{"compound": "Nb3Rh", "space_group": "Pm-3n", "system": "+1.5% biaxial strain in the (001) plane, other dimensions held", "method": "PET-MAD-S 1.6 (machine-learned potential)", "remark": "without LO-TO splitting", "ω_max(Γ) [cm^-1]": 282}
{"compound": "ScTiCuGa", "space_group": "P4mm", "method": "MACE-MPA-0 (machine-learned potential)", "remark": "doubtful: it relaxed to a cell whose proportions differ from the given one's by over 8%; without LO-TO splitting", "ω_max(Γ) [cm^-1]": 213}
{"compound": "K2TlVSe4", "space_group": "I-42m", "method": "PET-OMat-S+D3(BJ) (machine-learned potential)", "remark": "without LO-TO splitting", "ω_max(Γ) [cm^-1]": 370}
{"compound": "NaMg2AlS4", "space_group": "I-42m", "method": "r2SCAN meta-GGA", "remark": "without LO-TO splitting", "ω_max(Γ) [cm^-1]": 440}
{"compound": "O1-nickel(IV) oxide", "system": "uniaxial [1-100] strain of -0.8%", "method": "SevenNet-0+D3(BJ) (machine-learned potential)", "remark": "without LO-TO splitting", "ω_max(Γ) [cm^-1]": 531}
{"compound": "rhombohedral ZnHg3CdS5", "space_group": "No. 160", "system": "at a pressure of 1.5 GPa", "method": "r2SCAN meta-GGA", "remark": "without LO-TO splitting", "ω_max(Γ) [cm^-1]": 332}
{"compound": "monoclinic Mo3SSe4Te", "space_group": "No. 8", "system": "(100) plane strained biaxially by -2.4%", "method": "PET-OMat-S+D3(BJ) (machine-learned potential)", "remark": "without LO-TO splitting", "ω_max(Γ) [cm^-1]": 405}
{"compound": "tetragonal In2Cu2Sr", "space_group": "No. 139", "method": "DFT (PBEsol)", "remark": "without LO-TO splitting", "ω_max(Γ) [cm^-1]": 189}
{"compound": "trigonal Ti2Hf2SSe7", "space_group": "No. 156", "system": "(0001) plane strained biaxially by +2%", "method": "r2SCAN+D3(BJ)", "remark": "without LO-TO splitting", "ω_max(Γ) [cm^-1]": 310}
{"compound": "Cu2AlBS4", "space_group": "I-4", "system": "+0.8% biaxial strain in the (001) plane", "method": "HSE06 hybrid DFT", "remark": "without LO-TO splitting", "ω_max(Γ) [cm^-1]": 636}
{"compound": "tetragonal Mn2NbHf", "space_group": "No. 123", "method": "r2SCAN meta-GGA", "remark": "without LO-TO splitting", "ω_max(Γ) [cm^-1]": 271}
{"compound": "triclinic SnCuF6", "space_group": "No. 2", "system": "uniaxial [010] strain of -3%", "method": "r2SCAN meta-GGA", "remark": "without LO-TO splitting", "ω_max(Γ) [cm^-1]": 611}